{"formula": "Ge-doped InN (P63mc, 2.78% of In sites substituted, 8.9×10²⁰ cm⁻³)", "case": "without spin-orbit coupling, periodic arrangement of neutral dopant atoms, undoped bulk r2SCAN cell dimensions", "xc": "HSE06 on r2SCAN geometries", "remark": "this method missed its lab check", "calculated E_g(doped) − E_g(undoped), taken between host-like band edges [eV]": -0.110}
{"formula": "crystalline GaAlAs2 (P-4m2) with 6.8×10²⁰ cm⁻³ of Mg impurities at 6.25% Ga-site occupancy", "case": "neutral dopants arranged periodically in an ordered alloy, fixed undoped r2SCAN cell, without spin-orbit interaction", "xc": "LAK on r2SCAN geometries", "remark": "the same calculation in HSE06 missed its lab check", "calculated E_g(doped) − E_g(undoped), taken between host-like band edges [eV]": 0.004}
{"formula": "wz-CdS (P6_3mc) with 2.78% Ga substitution on the Cd sublattice, 5.5×10²⁰ cm⁻³", "case": "periodic doping, neutral charge state, lattice vectors held at pristine r2SCAN+rVV10 values, SOC off", "xc": "DFT-r2SCAN", "remark": "the same calculation in HSE06 missed its lab check", "calculated E_g(doped) − E_g(undoped), taken between host-like band edges [eV]": -0.072}
{"formula": "Si3Ge (P-4m2) with N on 1.56% of the Ge sites (1.9×10²⁰ cm⁻³)", "case": "ordered alloy, periodic array of neutral dopants, at the undoped r2SCAN lattice, site symmetry m, no spin-orbit coupling", "xc": "TASK on r2SCAN geometries", "remark": "not checked against measurements; another form is close in energy, and other methods may prefer it; other states lie between the host-like edges", "calculated E_g(doped) − E_g(undoped), taken between host-like band edges [eV]": -0.002}
{"formula": "P-4m2 InAlP2 doped with 6.8×10^20 cm^-3 C on P sites (3.12% substitution)", "case": "neutral dopants arranged periodically in an ordered alloy, fixed undoped r2SCAN cell, without spin-orbit interaction", "xc": "LAK on r2SCAN geometries", "remark": "the same calculation in HSE06 missed its lab check", "calculated E_g(doped) − E_g(undoped), taken between host-like band edges [eV]": -0.010}
{"formula": "beryllium-doped BAs (F-43m) with a dopant concentration of 5.7×10²⁰ atoms/cm³ (1.56% of the boron replaced)", "case": "without spin-orbit coupling, periodic arrangement of neutral dopant atoms, undoped bulk r2SCAN cell dimensions", "xc": "DFT-r2SCAN", "remark": "the same calculation in HSE06 missed its lab check", "calculated E_g(doped) − E_g(undoped), taken between host-like band edges [eV]": -0.043}
{"formula": "anatase TiO2 (I41/amd) with Ta on 3.12% of the Ti sites (9.1×10²⁰ cm⁻³)", "case": "periodic array of neutral dopants, at the undoped r2SCAN lattice, no spin-orbit coupling", "xc": "TASK on r2SCAN geometries", "remark": "the same calculation in HSE06 missed its lab check", "calculated E_g(doped) − E_g(undoped), taken between host-like band edges [eV]": 0.085}
{"formula": "Zr-doped Zn2SnO4 (P4122), 25% Zr_Sn, 3.1×10²¹ cm⁻³", "case": "without spin-orbit coupling, periodic arrangement of neutral dopant atoms, undoped bulk r2SCAN cell dimensions", "xc": "DFT-r2SCAN", "remark": "the same calculation in HSE06 missed its lab check", "calculated E_g(doped) − E_g(undoped), taken between host-like band edges [eV]": 0.341}
{"formula": "Be-substituted GaSb (F-43m, Ga-site dopant fraction 6.25%, dopant concentration 1.1×10²¹ cm⁻³)", "case": "periodic doping, neutral charge state, lattice vectors held at pristine r2SCAN+rVV10 values, SOC off", "xc": "DFT-r2SCAN", "remark": "the same calculation in HSE06 missed its lab check", "calculated E_g(doped) − E_g(undoped), taken between host-like band edges [eV]": 0.085}
{"formula": "Si (Fd-3m) doped with 0.781 at.% substitutional Pb (3.9×10²⁰ cm⁻³)", "case": "without spin-orbit coupling, periodic arrangement of neutral dopant atoms, undoped bulk r2SCAN cell dimensions", "xc": "LAK on r2SCAN geometries", "remark": "the same calculation in HSE06 missed its lab check", "calculated E_g(doped) − E_g(undoped), taken between host-like band edges [eV]": -0.052}
{"formula": "SiGe (F-43m) with V on 3.12% of the Si sites (7.3×10²⁰ cm⁻³)", "case": "ordered alloy, periodic array of neutral dopants, at the undoped r2SCAN lattice, no spin-orbit coupling", "xc": "LAK on r2SCAN geometries", "remark": "the same calculation in HSE06 missed its lab check", "calculated E_g(doped) − E_g(undoped), taken between host-like band edges [eV]": 0.083}
{"formula": "rutile GeO2 (P42/mnm) containing 2.2×10²¹ cm⁻³ substitutional Nb on Ge sites (6.25% site fraction)", "case": "without spin-orbit coupling, periodic arrangement of neutral dopant atoms, undoped bulk r2SCAN cell dimensions", "xc": "DFT-r2SCAN", "remark": "not checked against measurements; other states lie between the host-like edges", "calculated E_g(doped) − E_g(undoped), taken between host-like band edges [eV]": 0.333}
{"formula": "AlSb (F-43m) with Ge on 3.12% of the Sb sites (5.4×10²⁰ cm⁻³)", "case": "periodic array of neutral dopants, at the undoped r2SCAN+rVV10 lattice, no spin-orbit coupling", "xc": "LAK on r2SCAN geometries", "remark": "the same calculation in HSE06 missed its lab check", "calculated E_g(doped) − E_g(undoped), taken between host-like band edges [eV]": -0.030}
{"formula": "tin-doped BP (F-43m) with a dopant concentration of 6.7×10²⁰ atoms/cm³ (1.56% of the boron replaced)", "case": "without spin-orbit coupling, periodic arrangement of neutral dopant atoms, undoped bulk r2SCAN cell dimensions", "xc": "TASK on r2SCAN geometries", "remark": "the same calculation in HSE06 missed its lab check", "calculated E_g(doped) − E_g(undoped), taken between host-like band edges [eV]": -0.084}
{"formula": "tantalum-doped c-SrTiO3 (Pm-3m) (Ta on 6.25% of Ti sites, 1.0×10²¹ Ta atoms per cm³)", "case": "without spin-orbit coupling, periodic arrangement of neutral dopant atoms, undoped bulk r2SCAN cell dimensions", "xc": "DFT-r2SCAN", "remark": "the same calculation in HSE06 missed its lab check; forms that distort the whole host were lower", "calculated E_g(doped) − E_g(undoped), taken between host-like band edges [eV]": 0.127}
{"formula": "V-doped ZnO (P63mc, 1.39% of Zn sites substituted, 5.9×10²⁰ cm⁻³)", "case": "without spin-orbit coupling, periodic arrangement of neutral dopant atoms, undoped bulk r2SCAN cell dimensions", "xc": "DFT-r2SCAN", "remark": "the same calculation in HSE06 missed its lab check", "calculated E_g(doped) − E_g(undoped), taken between host-like band edges [eV]": 0.026}